Relaxed structures from a DFT study of interstitial O near the interface of amorphous HfO2 on amorphous Al2O3

They can include metastable forms and reference structures, such as a clean host or a free molecule. Learned potentials proposed many of the starting structures, and made any amorphous part.

A periodic cell (Al52Hf40O159), relaxed in r2SCAN:
251
Lattice="11 0 0 0 11 0 0 0 23.3476" pbc="T T T"
Al 7.814 5.67 0.004
Al 3.337 7.171 0.004
O 0.788 4.542 0.136
Hf 0.08 6.565 0.243
Hf 1.228 9.499 0.336
Hf 4.723 2.314 0.433
O 9.658 3.226 0.466
O 3.785 5.463 0.51
O 2.447 0.17 0.557
O 7.11 7.186 0.651
Hf 8.234 1.921 0.837
Hf 4.532 10.011 0.958
O 1.778 7.591 1.15
Hf 8.05 8.83 1.101
O 10.073 8.269 1.156
O 4.446 7.856 1.313
O 8.532 10.95 1.524
O 7.513 4.928 1.607
O 1.059 1.986 1.659
O 6.381 9.874 1.731
O 9.743 0.775 1.767
Hf 5.355 5.823 1.858
O 4.44 1.18 2.014
O 5.073 3.775 1.957
O 10.212 5.682 2.017
Hf 0.066 3.774 2.133
O 0.997 9.774 2.382
O 7.088 1.769 2.651
O 3.523 9.965 2.68
Hf 2.369 0.731 2.758
O 1.631 4.418 3.038
Hf 2.89 8.041 3.052
Hf 10.682 8.287 3.155
O 8.406 9.017 3.174
O 3.892 6.307 3.299
Hf 8.429 5.253 3.363
Hf 7.322 10.887 3.437
O 9.546 3.495 3.542
O 6.597 6.459 3.482
Hf 5.287 2.644 3.658
O 1.201 7.143 3.694
O 3.477 1.835 4.138
O 9.416 6.954 4.197
O 1.247 0.854 4.429
O 7.067 3.955 4.352
O 8.901 0.497 4.561
O 4.484 4.248 4.588
Hf 2.573 5.196 4.581
Hf 7.438 7.915 4.746
O 6.287 9.713 4.714
Hf 8.381 2.485 5.033
O 3.175 8.518 4.96
O 10.771 9.137 4.967
O 6.426 1.518 5.138
Hf 10.758 0.092 5.474
O 1.891 3.531 5.559
Hf 5.687 5.538 5.652
O 7.727 6.033 5.745
O 5.73 7.566 5.871
Hf 4.599 9.267 6.029
O 4.145 0.25 6.08
Hf 2.608 1.636 6.086
O 10.037 5.089 6.132
O 1.304 6.063 6.053
Hf 10.502 7.183 6.104
O 10.27 2.072 6.163
O 8.556 8.613 6.219
O 3.79 5.853 6.48
O 1.397 0.018 6.822
O 8.085 3.162 6.887
O 4.325 2.811 6.983
Hf 0.625 4.132 7.006
Hf 5.625 1.227 7.185
O 0.891 8.208 7.327
O 9.887 10.62 7.409
O 7.703 0.818 7.523
O 6.261 5 7.528
Hf 8.405 5.095 7.486
Hf 7.908 9.833 7.592
Hf 2.529 6.947 7.665
O 5.862 10.103 7.677
O 1.586 2.429 7.825
O 9.554 6.928 7.862
O 3.674 8.689 7.85
Hf 9.409 1.792 8.072
O 10.048 3.799 8.409
O 1.473 5.33 8.408
Hf 0.633 9.94 8.365
Hf 4.848 4.029 8.614
O 3.851 0.783 8.656
O 5.975 2.359 8.916
O 4.094 5.902 9.296
O 10.983 0.821 9.365
O 8.381 9.242 9.38
Hf 4.269 9.924 9.422
O 8.361 5.47 9.54
Hf 2.198 1.657 9.605
O 3.158 3.517 9.684
O 2.111 10.34 9.748
O 2.194 7.307 9.931
Hf 9.415 7.326 9.87
O 10.97 8.687 9.92
O 8.839 2.175 9.985
O 5.784 8.449 10.013
Hf 2.155 5.236 10.301
O 5.847 10.944 10.412
Hf 9.564 4.041 10.515
O 0.759 3.783 10.553
O 5.6 3.989 10.783
Hf 5.596 1.896 10.87
Hf 4.532 7.125 10.863
O 10.521 6.045 11.005
Hf 7.234 9.602 11.071
O 3.711 1.497 11.233
O 3.627 8.945 11.228
Hf 10.182 0.832 11.287
Hf 1.51 8.881 11.347
O 8.36 7.861 11.497
O 1.276 1.443 11.581
O 8.238 0.267 11.77
O 8.236 4.426 12.046
O 3.201 5.948 12.008
O 6.129 6.486 12.027
O 10.147 2.683 12.112
Al 6.502 4.741 12.055
O 10.972 10.111 12.104
Al 0.855 3.166 12.222
Al 2.738 1.208 12.718
O 6.469 2.082 12.692
Al 10.735 6.267 12.767
O 1.107 7.445 12.828
Al 7.472 7.319 12.977
O 6.819 9.086 13.002
O 0.628 4.766 13.094
O 2.125 10.456 13.211
Al 8.121 1.328 13.326
O 2.237 2.908 13.349
O 4.252 0.641 13.632
O 9.06 6.326 13.56
Al 2.736 6.61 13.625
O 9.814 0.719 13.691
O 6.569 4.58 13.852
Al 0.334 10.663 13.87
Al 8.36 4.534 13.971
O 3.537 8.196 13.996
Al 5.624 1.547 14.187
O 8.627 2.802 14.3
Al 3.576 10.02 14.255
O 7.016 0.474 14.526
O 4.363 5.861 14.486
Al 1.519 4.086 14.667
O 6.745 7.289 14.741
Al 6.829 9.71 14.667
O 0.867 1.197 14.878
Al 10.219 2.108 14.914
Al 4.89 7.527 15.018
Al 5.378 4.604 15.132
O 1.938 5.838 15.064
O 10.825 9.628 15.213
O 10.834 3.8 15.34
O 5.175 9.498 15.3
O 5.225 2.79 15.4
O 8.224 9.171 15.613
O 8.418 5.191 15.792
O 3.081 10.821 15.772
Al 8.205 7.29 15.881
Al 2.193 1.348 16.032
O 2.407 3.2 15.978
O 9.978 7.067 16.202
O 9.665 1.209 16.333
Al 10.245 5.173 16.426
Al 9.324 10.409 16.35
Al 0.052 8.443 16.503
O 4.303 7.344 16.682
Al 2.279 6.257 16.801
O 5.855 4.886 16.878
Al 4.349 10.304 16.998
O 1.625 7.918 17.145
Al 5.52 2.39 17.171
Al 7.64 4.659 17.334
O 0.729 5.497 17.342
O 5.318 0.716 17.368
O 7.259 2.846 17.379
O 7.362 7.17 17.481
Al 8.535 1.655 17.578
O 10.344 9.684 17.635
O 8.019 10.982 17.599
O 2.494 1.554 17.739
Al 2.54 3.392 17.772
Al 5.617 7.623 17.808
O 9.59 4.369 17.928
O 3.197 5.176 17.89
O 5.526 9.336 18.031
O 2.959 10.074 18.189
O 4.414 3.167 18.412
Al 4.908 4.983 18.45
Al 2.123 8.658 18.677
Al 6.863 10.279 18.686
O 1.175 3.544 18.945
Al 0.17 5.053 19.02
O 7.633 5.136 19.073
Al 2.697 0.51 19.241
O 9.16 2.047 19.151
O 5.324 6.584 19.169
Al 10.698 10.374 19.237
Al 8.024 6.994 19.262
O 0.863 0.634 19.543
O 9.745 6.898 19.493
O 7.667 8.892 19.492
Al 8.832 3.843 19.585
O 0.695 8.993 19.675
O 1.137 6.266 19.944
O 3.083 7.931 19.931
O 6.736 0.441 20.106
Al 1.011 2.303 20.193
O 2.763 1.993 20.285
O 5.376 4.444 20.264
Al 3.994 3.214 20.376
O 9.461 10.772 20.409
O 10.28 4.261 20.531
Al 0.022 7.561 20.457
O 3.807 10.653 20.519
Al 8.3 1.282 20.566
Al 2.715 6.323 20.758
O 7.87 3.045 20.875
Al 5.754 6.105 20.973
O 7.279 7.016 20.983
O 3.005 4.546 21.099
Al 4.007 8.902 21.129
Al 5.3 0.332 21.248
Al 7.272 8.753 21.202
O 5.096 2.25 21.394
Al 6.404 3.5 21.633
O 5.684 9.398 21.551
O 4.355 6.987 21.708
O 0.496 2.438 21.905
O 0.086 8.103 22.168
Al 9.579 10.615 22.151
Al 10.411 3.919 22.324
O 8.533 1.016 22.36
O 6.437 5.112 22.39
O 1.97 6.37 22.401
O 8.394 9.309 22.474
O 9.471 5.607 22.699
O 3.135 8.986 22.767
O 0.156 10.937 22.819
Al 2.534 4.582 22.878
O 5.163 0.422 23.024
O 2.86 2.817 23.197
Al 1.383 1.567 23.27
O 6.634 2.762 23.294

A periodic cell (Al52Hf40O159), relaxed in r2SCAN:
251
Lattice="11 0 0 0 11 0 0 0 23.3476" pbc="T T T"
Al 7.797 5.732 0.005
Al 3.315 7.145 0.013
O 0.75 4.533 0.145
Hf 0.054 6.566 0.238
Hf 4.714 2.284 0.448
O 9.63 3.189 0.428
Hf 1.21 9.471 0.359
O 3.757 5.431 0.52
O 2.438 0.154 0.57
O 7.155 7.276 0.602
Hf 8.244 1.852 0.832
Hf 4.554 9.966 0.967
O 10.136 8.316 1.138
Hf 8.102 8.949 1.085
O 1.777 7.582 1.159
O 4.438 7.815 1.312
O 8.584 10.964 1.457
O 1.028 1.951 1.592
O 7.451 4.999 1.614
Hf 5.348 5.812 1.848
O 6.339 9.809 1.791
O 5.064 3.744 1.947
O 4.46 1.133 2.017
O 10.147 5.718 2.014
Hf 10.972 3.804 2.151
O 10.769 1.711 2.35
O 1.001 9.793 2.394
O 7.136 1.794 2.656
O 3.544 9.928 2.705
Hf 2.447 0.652 2.807
O 1.587 4.358 3.045
Hf 2.888 8.002 3.071
Hf 10.671 8.296 3.162
O 8.457 9.021 3.166
O 3.864 6.269 3.292
Hf 8.373 5.313 3.389
Hf 7.401 10.893 3.363
O 6.537 6.497 3.5
O 9.468 3.614 3.623
Hf 5.308 2.657 3.677
O 1.189 7.134 3.696
O 3.508 1.823 4.14
O 9.421 6.975 4.214
O 7.003 3.977 4.365
O 8.957 0.547 4.507
O 1.363 0.767 4.493
O 4.46 4.24 4.589
Hf 2.55 5.159 4.57
Hf 7.442 7.949 4.745
O 6.339 9.749 4.703
Hf 8.372 2.512 5.04
O 3.2 8.502 4.969
O 10.787 9.155 4.969
O 6.44 1.551 5.16
Hf 10.78 0.112 5.477
O 1.89 3.51 5.57
Hf 5.683 5.549 5.627
O 7.735 6.026 5.705
O 5.759 7.587 5.897
O 1.316 6.06 6.049
Hf 4.628 9.278 6.022
O 4.168 0.256 6.083
Hf 2.63 1.632 6.119
Hf 10.513 7.196 6.114
O 10.286 2.085 6.165
O 10.05 5.118 6.165
O 8.569 8.623 6.218
O 3.798 5.856 6.472
O 1.409 0.034 6.868
O 8.099 3.181 6.896
O 4.34 2.819 6.987
Hf 0.633 4.141 7.017
Hf 5.65 1.238 7.18
O 0.904 8.21 7.33
O 9.902 10.624 7.397
O 7.726 0.827 7.513
O 6.268 5.018 7.509
Hf 8.407 5.115 7.485
Hf 7.921 9.841 7.594
Hf 2.551 6.953 7.652
O 5.879 10.118 7.678
O 1.589 2.442 7.843
O 3.689 8.702 7.841
O 9.542 6.957 7.867
Hf 9.427 1.802 8.075
O 10.058 3.808 8.417
O 1.48 5.351 8.412
Hf 0.635 9.94 8.374
Hf 4.867 4.04 8.607
O 3.851 0.794 8.654
O 5.991 2.366 8.915
O 4.107 5.908 9.288
O 10.98 0.819 9.371
O 8.395 9.265 9.388
Hf 4.27 9.935 9.418
O 8.363 5.478 9.538
Hf 2.203 1.662 9.613
O 3.175 3.522 9.678
O 2.115 10.346 9.756
O 2.231 7.319 9.944
Hf 9.418 7.336 9.877
O 10.985 8.676 9.931
O 8.845 2.181 9.985
O 5.786 8.459 10.009
Hf 2.176 5.237 10.296
O 5.847 10.954 10.409
Hf 9.568 4.051 10.515
O 0.773 3.792 10.556
O 5.607 3.997 10.778
Hf 5.597 1.906 10.867
Hf 4.525 7.142 10.859
O 10.516 6.047 11.01
Hf 7.232 9.611 11.07
O 3.714 1.506 11.24
O 3.639 8.966 11.239
Hf 10.178 0.84 11.291
Hf 1.519 8.891 11.357
O 8.357 7.87 11.497
O 1.275 1.449 11.586
O 8.234 0.277 11.771
O 8.235 4.432 12.043
O 3.208 5.946 12.01
O 6.125 6.497 12.025
O 10.15 2.695 12.111
Al 6.502 4.755 12.05
O 10.97 10.116 12.103
Al 0.858 3.175 12.224
Al 2.737 1.212 12.721
O 6.463 2.083 12.693
Al 10.736 6.272 12.77
O 1.111 7.446 12.831
Al 7.467 7.327 12.976
O 6.817 9.094 13.003
O 0.625 4.769 13.103
O 2.122 10.456 13.208
Al 8.115 1.332 13.328
O 2.237 2.912 13.353
O 4.244 0.643 13.643
O 9.057 6.334 13.559
Al 2.737 6.608 13.625
O 9.813 0.726 13.688
O 6.567 4.587 13.847
Al 0.331 10.666 13.867
Al 8.357 4.538 13.964
O 3.534 8.196 13.999
Al 5.619 1.549 14.188
O 8.625 2.807 14.298
Al 3.57 10.018 14.256
O 7.013 0.477 14.529
O 4.362 5.865 14.489
Al 1.518 4.085 14.67
O 6.742 7.293 14.74
Al 6.826 9.713 14.668
O 0.865 1.197 14.881
Al 10.217 2.109 14.912
Al 4.888 7.53 15.021
Al 5.378 4.608 15.128
O 1.94 5.835 15.067
O 10.822 9.626 15.205
O 10.834 3.797 15.346
O 5.172 9.499 15.302
O 5.221 2.798 15.393
O 8.221 9.17 15.611
O 8.416 5.194 15.786
O 3.067 10.807 15.775
Al 8.204 7.289 15.878
Al 2.192 1.342 16.034
O 2.407 3.196 15.98
O 9.979 7.067 16.196
O 9.654 1.202 16.326
Al 9.323 10.404 16.344
Al 10.244 5.175 16.422
Al 0.057 8.44 16.493
O 4.305 7.347 16.688
Al 2.278 6.253 16.803
O 5.851 4.884 16.877
Al 4.354 10.297 16.991
O 1.628 7.917 17.142
Al 5.514 2.394 17.162
O 5.304 0.722 17.339
Al 7.637 4.657 17.324
O 0.725 5.502 17.342
O 7.255 2.844 17.369
O 7.364 7.167 17.48
Al 8.524 1.648 17.569
O 10.346 9.678 17.625
O 8.02 10.971 17.609
O 2.495 1.551 17.744
Al 2.545 3.391 17.77
Al 5.619 7.621 17.814
O 9.584 4.375 17.924
O 3.199 5.173 17.894
O 5.535 9.338 18.031
O 2.973 10.064 18.195
O 4.415 3.163 18.419
Al 4.911 4.979 18.455
Al 2.133 8.648 18.676
Al 6.88 10.254 18.703
O 1.171 3.546 18.933
Al 0.156 5.054 19.016
O 9.155 2.051 19.137
O 7.619 5.128 19.064
Al 2.706 0.501 19.239
O 5.328 6.58 19.177
Al 10.705 10.365 19.221
Al 8.019 6.977 19.265
O 0.872 0.622 19.536
O 9.743 6.886 19.494
O 7.665 8.867 19.511
Al 8.817 3.841 19.576
O 0.697 8.984 19.664
O 3.076 7.914 19.94
O 1.133 6.253 19.95
O 6.726 0.432 20.106
Al 1.008 2.299 20.161
O 2.761 1.983 20.29
O 5.365 4.436 20.279
Al 3.992 3.208 20.39
O 9.475 10.779 20.388
Al 8.295 1.282 20.543
O 10.262 4.261 20.524
Al 0.023 7.557 20.451
O 3.8 10.643 20.535
Al 2.703 6.301 20.774
O 7.845 3.041 20.857
Al 5.743 6.087 20.988
O 7.278 6.981 20.994
O 2.987 4.517 21.129
Al 3.995 8.884 21.141
Al 7.27 8.717 21.222
Al 5.301 0.307 21.26
O 5.077 2.25 21.44
O 5.679 9.371 21.553
Al 6.407 3.483 21.67
O 4.338 6.961 21.718
O 0.488 2.432 21.866
Al 9.585 10.629 22.132
O 0.096 8.11 22.159
O 8.545 1.029 22.32
Al 10.391 3.917 22.313
O 6.416 5.095 22.425
O 1.946 6.349 22.413
O 8.423 9.317 22.43
O 9.456 5.607 22.695
O 3.121 8.965 22.775
Al 2.498 4.552 22.904
O 0.143 10.976 22.863
O 5.174 0.389 23.034
Al 1.378 1.485 23.149
O 6.656 2.693 23.322
O 2.805 2.767 23.256

A periodic cell (Al52Hf40O159, charge +2, net moment 2 μB), relaxed in r2SCAN:
251
Lattice="11 0 0 0 11 0 0 0 23.3476" pbc="T T T"
Hf 0.094 6.713 0.044
O 6.592 2.475 0.057
O 0.692 4.569 0.057
O 7.207 7.698 0.101
O 9.421 3.512 0.421
O 3.629 5.31 0.542
Hf 5.147 9.38 0.467
Hf 4.596 2.095 0.591
Hf 1.631 9.68 0.617
Hf 8.333 1.833 0.832
O 1.89 7.566 1.102
O 10.39 8.434 1.147
Hf 8.402 9.048 1.105
O 2.007 0.628 1.238
O 10.754 2.009 1.158
O 4.583 7.504 1.181
O 7.443 5.406 1.472
O 8.753 10.994 1.527
O 3.543 9.742 1.683
O 6.528 9.806 1.773
Hf 5.293 5.64 1.894
O 5.082 3.656 1.961
Hf 10.904 3.927 1.971
O 10.298 5.907 2.027
O 4.66 1.114 2.293
O 1.856 3.183 2.519
O 7.312 1.834 2.717
O 1.302 9.511 2.67
O 1.778 4.469 2.883
Hf 3.05 8.039 2.85
Hf 2.88 0.262 3.147
Hf 10.866 8.037 3.167
O 8.556 8.981 3.179
Hf 8.376 5.382 3.286
O 9.559 3.625 3.437
O 3.986 6.34 3.388
Hf 7.504 10.913 3.368
O 6.602 6.5 3.521
Hf 5.374 2.639 3.759
O 1.522 6.999 3.753
O 9.457 6.908 4.24
O 3.617 1.828 4.314
O 7.145 4.056 4.311
O 3.523 9.48 4.265
O 1.37 0.818 4.406
O 9.048 0.559 4.504
O 4.544 4.289 4.622
Hf 7.469 7.997 4.737
Hf 2.666 5.38 4.793
O 6.471 9.851 4.762
O 10.879 9.042 4.934
Hf 8.466 2.547 5.008
O 6.517 1.634 5.218
Hf 10.865 0.05 5.437
O 1.883 3.642 5.5
Hf 5.728 5.632 5.635
O 5.642 7.677 5.711
O 7.7 6.179 5.846
Hf 4.675 9.433 5.995
O 10.321 2.11 6.13
O 1.259 6.136 6.136
O 4.177 0.361 6.197
Hf 2.637 1.734 6.181
O 9.999 5.138 6.172
Hf 10.42 7.241 6.196
O 8.622 8.651 6.209
O 3.753 6.059 6.387
O 1.431 0.06 6.843
O 8.105 3.195 6.863
Hf 0.595 4.184 7.015
O 4.326 2.891 7.057
Hf 5.683 1.324 7.247
O 0.861 8.256 7.385
O 9.919 10.654 7.363
O 6.212 5.043 7.512
Hf 8.369 5.118 7.528
O 7.738 0.853 7.6
Hf 7.948 9.875 7.593
O 5.895 10.143 7.607
O 3.638 8.781 7.713
O 1.577 2.505 7.837
Hf 2.47 7.025 7.783
O 9.493 6.967 7.926
Hf 9.459 1.821 8.061
O 10.042 3.835 8.415
O 1.464 5.341 8.437
Hf 0.624 10.005 8.414
O 3.857 0.85 8.713
Hf 4.873 4.077 8.711
O 6.021 2.406 8.969
O 4.08 5.959 9.282
O 10.984 0.852 9.367
O 8.372 9.287 9.388
Hf 4.234 9.954 9.41
O 8.334 5.475 9.568
Hf 2.179 1.722 9.659
O 3.149 3.571 9.71
O 2.114 10.378 9.764
O 2.18 7.352 9.911
Hf 9.415 7.356 9.919
O 10.96 8.724 9.944
O 8.864 2.182 9.974
O 5.747 8.477 9.966
Hf 2.109 5.25 10.341
O 5.795 10.955 10.408
O 0.766 3.74 10.549
Hf 9.548 4.044 10.527
O 5.558 4.009 10.806
Hf 5.562 1.896 10.905
Hf 4.521 7.161 10.877
O 10.545 6.041 10.995
Hf 7.195 9.619 11.072
O 3.615 8.975 11.229
Hf 10.133 0.854 11.305
O 3.67 1.546 11.27
Hf 1.487 8.926 11.401
O 8.343 7.891 11.512
O 1.241 1.43 11.599
O 8.18 0.292 11.76
O 8.205 4.409 12.035
O 3.188 5.975 12.001
O 6.121 6.514 12.012
O 10.123 2.703 12.124
Al 6.482 4.769 12.053
O 10.927 10.122 12.106
Al 0.833 3.155 12.238
Al 2.701 1.193 12.742
O 6.412 2.072 12.715
Al 10.727 6.264 12.774
O 1.089 7.453 12.828
Al 7.456 7.331 12.991
O 6.781 9.095 13.001
O 0.64 4.769 13.07
O 2.079 10.432 13.202
Al 8.062 1.322 13.342
O 2.193 2.875 13.381
O 9.043 6.307 13.534
O 4.207 0.609 13.643
Al 2.728 6.599 13.64
O 9.771 0.725 13.67
O 6.539 4.601 13.834
Al 0.28 10.659 13.876
Al 8.328 4.521 13.957
O 3.516 8.19 14.008
Al 5.568 1.525 14.212
O 8.568 2.79 14.306
Al 3.527 9.999 14.268
O 6.972 0.462 14.539
O 4.333 5.875 14.5
Al 1.483 4.054 14.673
O 6.724 7.288 14.741
Al 6.793 9.701 14.675
O 0.801 1.162 14.919
Al 10.152 2.079 14.932
Al 4.871 7.532 15.049
Al 5.35 4.608 15.111
O 1.911 5.802 15.055
O 10.767 9.589 15.175
O 10.778 3.776 15.295
O 5.152 9.483 15.331
O 5.161 2.814 15.36
O 8.178 9.155 15.624
O 8.363 5.179 15.771
O 3.021 10.77 15.781
Al 8.165 7.276 15.902
Al 2.155 1.305 16.046
O 2.351 3.172 15.998
O 9.947 7.027 16.163
O 9.538 1.154 16.329
Al 10.179 5.135 16.387
Al 0.028 8.398 16.443
Al 9.274 10.359 16.368
O 4.33 7.368 16.727
Al 2.199 6.181 16.796
O 5.824 4.852 16.864
Al 4.37 10.264 16.984
Al 5.444 2.397 17.123
O 1.596 7.857 17.087
O 5.229 0.737 17.239
Al 7.615 4.566 17.292
O 0.672 5.405 17.302
O 7.19 2.781 17.353
O 7.348 7.202 17.513
Al 8.425 1.565 17.607
O 10.34 9.632 17.596
O 8.008 10.868 17.744
O 2.454 1.524 17.753
Al 2.488 3.365 17.783
O 9.511 4.292 17.876
O 3.164 5.17 17.916
Al 5.62 7.642 17.857
O 5.562 9.357 18.137
O 2.976 10.019 18.174
O 4.364 3.148 18.414
Al 4.899 4.962 18.436
Al 2.137 8.592 18.6
Al 6.958 10.11 18.912
O 1.118 3.496 18.966
Al 0.063 4.993 18.962
O 7.547 5.057 19.028
Al 2.71 0.454 19.21
O 9.048 2.035 19.166
O 5.378 6.548 19.203
Al 10.729 10.326 19.171
O 9.705 6.779 19.293
Al 7.968 6.884 19.27
O 0.888 0.567 19.55
Al 8.72 3.794 19.576
O 0.706 8.924 19.589
O 3.09 7.833 19.847
O 7.615 8.697 19.767
O 1.093 6.192 19.852
Al 1.026 2.235 20.186
O 6.743 0.356 20.273
O 2.776 1.911 20.302
O 5.351 4.362 20.277
Al 10.947 7.483 20.252
O 9.508 10.761 20.337
Al 3.982 3.166 20.365
O 10.146 4.327 20.474
O 3.885 10.564 20.474
Al 8.322 1.248 20.618
Al 2.652 6.235 20.668
O 7.824 3.023 20.971
Al 5.698 5.975 20.973
Al 3.99 8.813 21.039
O 2.94 4.46 21.088
O 7.348 6.727 21.122
Al 5.228 0.384 21.283
O 5.023 2.218 21.496
Al 7.359 8.492 21.55
O 4.305 6.861 21.669
O 5.682 9.181 21.743
O 0.378 2.484 21.841
Al 6.365 3.4 21.799
O 10.803 7.966 21.925
Al 9.837 10.617 22.049
Al 10.31 4.013 22.213
O 1.907 6.35 22.313
O 8.826 1.069 22.358
O 6.261 5.024 22.528
O 8.566 9.476 22.456
O 9.423 5.678 22.693
O 3.151 8.899 22.66
Al 2.45 4.464 22.837
O 0.445 10.867 22.759
O 4.94 0.261 23.058
Al 7.691 5.975 23.058
Al 1.1 1.595 23.302
O 2.696 2.71 23.298
Al 3.299 7.013 23.263
